[r2SCAN+U] FeS2O6 in P-1, triclinic: second-order elastic constant C45 = -1.8 GPa, second-order elastic constant C46 = -0.3 GPa, second-order elastic constant C56 = 0.3 GPa
[r2SCAN+U+rVV10] Cs3Cu2CdCl9 in C2/m, monoclinic: avg. Bader charge (Cs) = 0.87 e, avg. Bader charge (Cu) = 1.02 e, avg. Bader charge (Cd) = 1.21 e, avg. Bader charge (Cl) = -0.65 e
[r2SCAN + SOC] Ba2OI2 in Ibam, orthorhombic: hole-band spin splitting = 0.00 meV, valence-band spin-splitting coefficient α = 0.00 eV Å, conduction-electron spin splitting = 0.00 meV, SOC-induced spin-splitting parameter α (conduction band) = 0.00 eV Å
[DFT (r2SCAN)] Pd9PtZn2 in P4/mmm, tetragonal: Pd 4d contribution to N(E_F) in states per eV per Pd atom = 1.30, Pt 5d contribution to N(E_F) in states per eV per Pt atom = 1.66, Zn 3d contribution to N(E_F) in states per eV per Zn atom = 0.010